DFT results

hexagonal Sc3YN2 in P63/mmc, (0001) in-plane biaxial strain of +1.2% by r2SCAN -> cell parameter a 3.284 Å, lattice parameter c 22.15 Å, D_calc 4.042 g/cm^3, average nearest-neighbor distance ⟨d_NN⟩ 2.412 Å, shortest N–neighbor distance in the first coordination shell 2.219 Å, longest N bond length in the first coordination shell 2.315 Å
tetragonal Ni2PdCuIn8 in P422 by r2SCAN+rVV10 -> formation energy per atom -0.20 eV per atom
triclinic ordered Hg0.2Mg0.4Zn0.4S0.2Te0.8 in P1 by HSE06 -> computed band gap 1.94 eV
tetragonal Lu2CuO4 in I4/mmm, keeping the La2CuO4 lattice by PBEsol -> average nearest-neighbor distance ⟨d_NN⟩ 2.155 Å, avg. NN distance at the Lu site (4 neighbors) 2.287 Å
rhombohedral MgTi3Ir4 in R-3m by SevenNet-0 (machine-learned potential) (remark: doubtful: the cell is unstable against strain in DFT) -> C44 32.21 GPa, Poisson's ratio (Hill) 0.406, longitudinal wave speed c_L in a polycrystal 4.120 km/s, aggregate shear-wave velocity V_S 1.643 km/s, Debye temperature from elastic constants 222.9 K
cubic YTiF6 in Fm-3m, (110) in-plane biaxial strain of +1% by WC -> computed band gap 0.00 eV
orthorhombic Hg9Li in Pmmm by r2SCAN -> mean density of states in a window of roughly ±0.2 eV centred on E_F 0.268 states/eV per atom
trigonal Au3CuInBi in P3m1, keeping the Ni3CuInBi lattice by HSE06 -> mean density of states in a window of roughly ±0.2 eV centred on E_F 0.172 states/eV per atom